Computed values

We ran HSE06 on a magnesium-for-zirconium substitution paired with hydrogen at an interstitial site in monoclinic zirconia (global-minimum configuration found for each charge state) (remark: the pair may not be bound; not checked against measurements) and found that its relaxation volume ΔV_rel of the -3 charge state, Fermi energy at the valence band edge is 4.6 Å3, its relaxation volume of the defect with charge -3, electron chemical potential at the CBM is 6.3 Å3, its rate of change of the formation energy with equibiaxial tensile strain in (001), charge -3, Fermi level at the top of the valence band is -184 meV/% and its slope of defect formation energy vs. tensile strain, uniaxial stress along [100], charge -3, Fermi level at the valence band edge is -160 meV/%.

We ran PBEsol on Ga5 Ni1 (I4/mcm, #140) (r2SCAN-optimized geometry) and found that its vF (Fermi-surface average) is 9.26 ×10⁵ m/s.